Within DFT (r2SCAN), Sr₂AuIn₇ (P4mm) is found to have a Sr 4d partial density of states at the Fermi level per eV per Sr atom of 0.21, an Au 5d partial density of states at the Fermi level per eV per Au atom of 0.052, an In 5s partial density of states at the Fermi level per eV per In atom of 0.044 and an In 5p partial density of states at the Fermi level per eV per In atom of 0.22.

Within DFT (r2SCAN), Pd₅Pt₂Ag₂ (P-1) is found to have a C11 of 278 GPa, a C12 of 139 GPa, a C13 of 123 GPa, a C22 of 281 GPa, a C23 of 125 GPa and a C33 of 283 GPa.

ScPt₂Al (Fm-3m) was studied in DFT (r2SCAN), where its Pt–Al nearest-neighbor distance equals 2.75 angstrom and its Sc–Pt nearest-neighbor distance equals 2.75 angstrom.

Within DFT (r2SCAN), Sc4Pt5In (P4/mmm) is found to have a theoretical electronic band gap Eg with SOC included of 0.00 eV.

La2AuGa (P21/m) was studied in DFT (r2SCAN), where its width of the energy range where the principal components of Re ε differ in sign equals 0.00 eV and its mean ε2 over 800–2500 nm (interband only, no Drude term) equals 37.

YOF (P21/c) was studied in r2SCAN + spin-orbit coupling, where its hole-band spin splitting equals 0.00 meV, its spin-splitting parameter α of the valence band equals 0.00 eV Å, its conduction-band spin splitting equals 0.00 meV and its conduction-band spin-splitting coefficient α equals 0.00 eV Å.

Within r2SCAN+rVV10 shifted to the HSE06 gap, C₁₂H₂₂O₄ (P-1) is found to have a direct absorption onset at α = 1 μm⁻¹ of 7.05 eV, a theoretical energy difference ΔE (absorption onset minus band gap) of 0.19 eV, a direct absorption onset at α = 10 μm⁻¹ of 8.81 eV, a coefficient of direct absorption for 589 nm light of 0.00 per μm and an ideal PCE at 0.5 μm absorber thickness (direct transitions only) of 0.0 %.

CaMgRu₂Ge₂ (P4mm) was studied in DFT (r2SCAN), where its Ru–Ge nearest-neighbor distance equals 2.43 angstrom, its Mg–Ru nearest-neighbor distance equals 2.84 angstrom and its Ca–Ru nearest-neighbor distance equals 3.00 angstrom.